First-principles data

Task: estimate the PET-OMAD-S (machine-learned potential) result for a (001) slab of YZr$_{2}$Ga in Cmcm, no. 63 (8.3 Å film).
Answer: surface formation energy 1.36 J m⁻²